CeIrCoSi2 [C2] by DFT-PBEsol (remark: doubtful: the cells may be in different spin or electronic states, so their differences needn't come from the stated change) => energy difference ΔE with respect to the I-4m2 ordered configuration -3.463 meV atom⁻¹
monoclinic Mg2Mn2S3Se [Cm], +1% uniaxial strain along [001] by DFT-HSE06 => magnetic moment per atom 0.00 μB per atom